{"formula": "F_O-doped TiO₂ anatase (I41/amd) at 1.56% O-site occupancy (9.1×10^20 cm^-3)", "case": "regularly spaced neutral dopants, constrained to the pristine r2SCAN cell, no SO coupling", "xc": "LAK on r2SCAN geometries", "remark": "the same calculation in HSE06 missed its lab check", "calculated ΔEg (undoped host, same electron density, jellium background) [eV]": 0.041, "electron optical effective mass (undoped host, same electron concentration, jellium background) [m_0]": 0.906, "unscreened plasma frequency of the undoped host with the same number of electrons in a jellium background [eV]": 1.18}
{"formula": "4H-SiC", "sg": "P6₃mc", "case": "chlorine atom occupying a carbon lattice site, 4H polytype, C(h) site, neutral charge state, 1 unpaired electron, defect concentration 1×10²⁰ cm⁻³, directionally averaged", "xc": "PBEsol (partly with r2SCAN force constants) + T-matrix and Boltzmann transport", "remark": "the same calculation in r2SCAN missed its lab check; leaves out scattering by the defect's spin or reorientation; from a small supercell, whose images affect the defect strongly", "lattice thermal conductivity κL at 300 K in the mass-only approximation for defect scattering [W/m·K]": 318, "κL (300 K, defect IFC perturbation only) [W/m·K]": 210}